First-principles data

crystal, symmetry, method, states at the Fermi level [per eV per atom]
Ba2YCu4O8, Cmmm, r2SCAN meta-GGA, 0.15
ScCo2Ga3, P6/mmm, r2SCAN meta-GGA, 0.65
Cu3BrCl3, P6_3/m, r²SCAN+U+rVV10, 0.73
Fr3NaCd2F9, P-3m1, r2SCAN meta-GGA, 0.24
Fe3Ir2, C2/m, r2SCAN meta-GGA, 0.61
HfPd4Pt3, Immm, r2SCAN meta-GGA, 0.68
MnFe, P-3m1, r2SCAN meta-GGA, 0.86
ScZrZn4, F-43m, r2SCAN meta-GGA, 0.57
Yb2Au, Pnma, r2SCAN meta-GGA, 0.99
Hf2Rh3Sn, P-3m1, r2SCAN meta-GGA, 0.60
SrRh6B4, P6/mmm, r2SCAN meta-GGA, 0.28
Ba2PtAu3, Pmm2, r2SCAN meta-GGA, 0.33
Ta2CoRh5, Pbam, r2SCAN meta-GGA, 0.49
Ca3MnNi8, R3m, r2SCAN meta-GGA, 0.63
Y3Rh4In7, C2/m, r2SCAN meta-GGA, 0.49
ScMgAgGa, F-43m, r2SCAN meta-GGA, 0.33
Y2Fe, I4/mmm, r²SCAN+rVV10, 1.13
LaMg2Zn2In2, R-3m, r2SCAN meta-GGA, 0.24
V3Mo2Mn, Cmmm, r2SCAN meta-GGA, 0.49
Bi6VO12, R-3, r2SCAN meta-GGA, 0.43
Sc4CuAu2Ga, R-3m, r2SCAN meta-GGA, 0.59
Ca2Sb3, Pnna, r²SCAN+rVV10, 0.20
Ba2Pd6SnP, R-3m, r2SCAN meta-GGA, 0.42
Sr3Cu2RuO9, P-3m1, r²SCAN+U, 0.41